Calculated properties

Compound, System, Functional, Remark, Nearest-neighbor Ag-F distance (charge state +2) [Å], "off-center distance of the Ag dopant, charge state +2 [Å]", Nearest-neighbor Ag-F distance (charge state -1) [Å], "off-center distance of the Ag dopant, charge state -1 [Å]", Nearest-neighbor Ag-F distance (charge state -2) [Å], "off-center distance of the Ag dopant, charge state -2 [Å]"
rhombohedral aluminum trifluoride, substitutional Ag on the Al site, r2SCAN, this charge state isn't settled, 1.93, 0.01, 2.04, 0.01, 2.25, 0.02